Simulation summary

When a surface O atom (bonded to H and Si, and to Hf of the adsorbate; level with the adsorbate-free surface's top heavy atom) beside the adsorbed product of the step Hf-O-H* + ZnEt2 → Hf-O-ZnEt* + C2H6 (earlier: HfCl4 binds at O-H and loses Cl as HCl, then H2O replaces the grafted group's Cl with OH, releasing HCl (three times)) on SiO$_{2}$(101) (α-cristobalite, single SiOH: 4.9 nm⁻²) (areal coverage of 0.61 per square nanometer) is calculated with r2SCAN+rVV10 (remark: the product may have lower forms), the interatomic distance between bonded O and H atoms is 0.97 Å, the interatomic distance between bonded O and Si atoms is 1.67 Å and the O–Hf bond length to the adsorbate is 2.34 Å.
When a surface O atom (bonded to H and Al, and to Ga of the adsorbate; level with the adsorbate-free surface's top heavy atom) beside intact adsorbed GaCl3 on amorphous Al$_{2}$O$_{3}$ with a surface OH density of 7.2 nm⁻² (areal coverage of 0.90 per square nanometer) is calculated with r2SCAN+rVV10 (remark: one small patch, and a learned potential made the glass; the surface is metastable, as it has a lower form; a bond of the surface opens), the interatomic distance between bonded O and H atoms is 0.96 Å, the interatomic distance between bonded O and Al atoms is 1.82 Å and the O–Ga bond length to the adsorbate is 1.90 Å.
When a surface O atom (bonded to H, and to O of the adsorbate; donating an H bond to O; 1.4 Å above the adsorbate-free surface's top heavy atom) beside reacted atomic O (turned into HO2 (with OH from the slab, on Mg)) on hydroxyl-terminated MgO(111) with 13.1 bridging OH groups per square nanometer (areal coverage of 1.09 per square nanometer) is calculated with r2SCAN+rVV10 (remark: other products may be lower), the interatomic distance between bonded O and H atoms is 0.98 Å, the oxygen–oxygen bond length to the adsorbed species is 1.45 Å and the r(H···O) as hydrogen-bond donor is 2.09 Å.
When a surface O atom (bonded to H and 2 Hf; 0.3 Å below the adsorbate-free surface's top heavy atom) beside the adsorbed product of the step O-H* + SiMe3(NMe2) → O-SiMe3* + HNMe2 on hydroxylated monoclinic HfO$_{2}$(-111) surface (2.3 terminal OH/nm², 2.3 bridging OH/nm²) (areal coverage of 0.76 per square nanometer) is calculated with r2SCAN+rVV10 (remark: the product may have lower forms), the interatomic distance between bonded O and H atoms is 0.96 Å, the minimum O–Hf bond length is 2.19 Å and the O-Hf bond length (max) is 2.30 Å.
We ran r2SCAN+rVV10 on a surface O atom (bonded to H and Zr, and to Cl of the adsorbate; 0.8 Å above the adsorbate-free surface's top heavy atom) beside reacted ClF3 (split into ClF (on O) and 2 × F (on Zr)) on hydroxylated (-111) face of monoclinic-phase ZrO$_{2}$ bearing 4.5 bridging OH groups per square nanometer (areal coverage of 0.75 per square nanometer) (remark: other products may be lower) and found that its interatomic distance between bonded O and H atoms is 0.98 Å, its interatomic distance between bonded O and Zr atoms is 2.34 Å and its O–Cl bond length to the adsorbate is 1.73 Å.
We ran r2SCAN+rVV10 on an O atom (in OH; bonded to H, and to 2 Mo of the surface) of reacted MeSO3H (split into CH3OS (on Mo), O (on Mo) and OH (on Mo)) on bare Mo(110) (coverage 0.89 per nm²) (remark: other products may be lower) and found that its interatomic distance between bonded O and H atoms is 0.97 Å, its distance from adsorbate O to the bonded surface Mo atom is 2.12 Å and its height z (z = 0 at the top heavy atom of the adsorbate-free surface) is 1.7 Å.
We ran r2SCAN+rVV10 on a surface O atom (bonded to H and Zn; accepting 2 H bonds from O; 0.6 Å above the adsorbate-free surface's top heavy atom) beside intact adsorbed EtOH on hydroxylated (0001) surface of wurtzite ZnO with 5.6 bridging OH groups per nm² (areal coverage of 0.92 per square nanometer) (remark: the slab has an unscreened polarization field; at best metastable, as a reacted form is lower; a bond of the surface opens) and found that its interatomic distance between bonded O and H atoms is 0.96 Å, its interatomic distance between bonded O and Zn atoms is 1.98 Å and its minimum H···A hydrogen-bond distance with this atom as acceptor A and O as donor is 1.33 Å.
When an O atom (in OH; bonded to H, and to Al and 2 Ru of the surface; one of 2 alike) of reacted H2O2 (split into 2 × OH (on Al and Ru)) on pristine RuAl(110) (areal coverage of 1.00 per square nanometer) is calculated with r2SCAN+rVV10 (remark: other products may be lower), the interatomic distance between bonded O and H atoms is 0.96 Å, the distance from adsorbate O to the bonded surface Al atom is 1.83 Å, the closest O–Ru contact distance to the surface is 2.22 Å, the max. O-Ru bond length (adsorbate-substrate) is 2.25 Å and the height z (z = 0 at the top heavy atom of the adsorbate-free surface) is 1.3 Å.